AgSn2InTe4 (silver tin indium telluride) in P2/m was studied in PET-OMAD-S (machine-learned potential), where its E_f equals -0.23 eV per atom.
Within TM, the Ti-Fe-Ga compound Ti3Fe4Ga in P4/mmm is found to have an E_f of -0.38 eV per atom.